Computed values

We ran r²SCAN+rVV10 shifted to the HSE06 gap on C16H16N2O [P-1] and found that its refractive index at 589 nm in a direction 32° from the a axis is 1.75, its refractive index at 589 nm in a direction 60° from the a axis is 1.85 and its n(589 nm) at 19° from c is 2.30.
When MgSe2 [Pnnm] is calculated with r²SCAN shifted to the HSE06 gap, the refractive index n_a at 589 nm is 3.03, the b-axis refractive index at 589 nm is 2.65 and the c-axis refractive index at 589 nm is 2.45.
We ran r²SCAN+rVV10 shifted to the HSE06 gap on C7H10FO7PS [P-1] and found that its n(589 nm) at 19° from c is 1.56, its 589 nm refractive index along an indicatrix axis inclined at 28° to b is 1.77 and its refractive index at 589 nm in a direction 20° from the a axis is 1.79.
We ran r²SCAN+rVV10 shifted to the HSE06 gap on Cs3Ho2YS6 [C2/m] and found that its n(589 nm, E ⊥ ab) is 2.23, its refractive index n_a at 589 nm is 2.29 and its b-axis refractive index at 589 nm is 2.29.
We ran r²SCAN+rVV10 shifted to the HSE06 gap on C8H6O4S2W [P-1] and found that its n(589 nm, E nearly ⊥ ac) is 2.08, its refractive index at 589 nm in a direction 11° from the a axis is 2.26 and its n(589 nm) at 9° from c is 2.49.
When Ca2UH8 [Immm] is calculated with r²SCAN shifted to the HSE06 gap, the refractive index n_a at 589 nm is 2.51, the b-axis refractive index at 589 nm is 2.32 and the c-axis refractive index at 589 nm is 2.27.
When SrAgSbTe3 [P21/m] is calculated with r²SCAN+rVV10 shifted to the HSE06 gap, the refractive index n at 589 nm for polarisation normal to (100) is 4.40, the b-axis refractive index at 589 nm is 4.70 and the c-axis refractive index at 589 nm is 4.92.
When Ga2HfBr4Cl2 [C2/m] is calculated with r²SCAN+rVV10 shifted to the HSE06 gap, the n(589 nm, E ⊥ ab) is 2.14, the b-axis refractive index at 589 nm is 2.18 and the refractive index n_a at 589 nm is 2.26.
We ran r²SCAN+U+rVV10 shifted to the HSE06 gap on LiTlMnCl6 [P312] and found that its refractive index at 589 nm (E ⊥ c) is 2.35 and its c-axis refractive index at 589 nm is 2.41.
When Na2Tl3PuO6 [C2/m] is calculated with r²SCAN shifted to the HSE06 gap, the refractive index at 589 nm in a direction 49° from the a axis is 2.71, the b-axis refractive index at 589 nm is 2.77 and the n(589 nm) at 33° from c is 2.79.
When Tl3Y2BiSe6 [C2/m] is calculated with r²SCAN+rVV10 shifted to the HSE06 gap, the b-axis refractive index at 589 nm is 3.55, the index of refraction at 589 nm approximately perpendicular to the bc-plane is 3.62 and the n(589 nm) at 5° from c is 3.75.
We ran r²SCAN shifted to the HSE06 gap on PrSeF [P4/nmm] and found that its refractive index at 589 nm (E ⊥ c) is 2.76 and its c-axis refractive index at 589 nm is 2.44.
We ran r²SCAN+rVV10 shifted to the HSE06 gap on C4SBr4 [Pc] and found that its b-axis refractive index at 589 nm is 1.76, its c-axis refractive index at 589 nm is 2.04 and its refractive index n at 589 nm for polarisation normal to (100) is 2.15.
We ran r²SCAN+rVV10 shifted to the HSE06 gap on Rb4In2S5 [P-1] and found that its refractive index at 589 nm in a direction 16° from the a axis is 2.02, its n(589 nm, E nearly ⊥ ac) is 2.04 and its n(589 nm) at 36° from c is 2.12.
When SrAlTaO5 [C2/c] is calculated with r²SCAN shifted to the HSE06 gap, the b-axis refractive index at 589 nm is 1.89, the index of refraction at 589 nm approximately perpendicular to the bc-plane is 1.90 and the n(589 nm) at 8° from c is 1.92.
When TlCaUCl6 [P-31c] is calculated with r²SCAN+U shifted to the HSE06 gap, the refractive index at 589 nm (E ⊥ c) is 1.80 and the c-axis refractive index at 589 nm is 1.77.
We ran r²SCAN+rVV10 shifted to the HSE06 gap on BaY2Se4 [Cmcm] and found that its refractive index n_a at 589 nm is 2.71, its b-axis refractive index at 589 nm is 2.68 and its c-axis refractive index at 589 nm is 2.66.
We ran r²SCAN+rVV10 shifted to the HSE06 gap on RbTlCuCl4 [P2_1/m] and found that its refractive index n at 589 nm for polarisation normal to (100) is 1.92, its c-axis refractive index at 589 nm is 2.24 and its b-axis refractive index at 589 nm is 2.51.
We ran r²SCAN shifted to the HSE06 gap on SrBiCuS3 [Pnma] and found that its refractive index n_a at 589 nm is 3.16, its b-axis refractive index at 589 nm is 3.13 and its c-axis refractive index at 589 nm is 3.31.
When freieslebenite (AgPbSbS3) is calculated with r²SCAN shifted to the HSE06 gap, the refractive index at 589 nm in a direction 18° from the a axis is 3.82, the b-axis refractive index at 589 nm is 4.09 and the n(589 nm) at 21° from c is 4.19.
When Ba2Mn(AsO4)2 [P-1] is calculated with r²SCAN+U shifted to the HSE06 gap, the n(589 nm) at 43° from c is 1.75, the refractive index at 589 nm in a direction 27° from the a axis is 1.81 and the 589 nm refractive index along an indicatrix axis inclined at 27° to b is 1.81.
When Ba7Ti(BO3)6 [R-3] is calculated with r²SCAN shifted to the HSE06 gap, the refractive index at 589 nm (E ⊥ c) is 1.80 and the c-axis refractive index at 589 nm is 1.82.
When ordered In0.5GaAl0.5Se3 [C2/c] is calculated with r²SCAN+rVV10 shifted to the HSE06 gap, the refractive index at 589 nm in a direction 30° from the a axis is 3.12, the b-axis refractive index at 589 nm is 3.24 and the n(589 nm) at 42° from c is 3.40.
We ran r²SCAN+U shifted to the HSE06 gap on BaMnP2O7 [P-1] and found that its 589 nm refractive index along an indicatrix axis inclined at 28° to b is 1.69, its n(589 nm) at 13° from c is 1.69 and its refractive index at 589 nm in a direction 35° from the a axis is 1.70.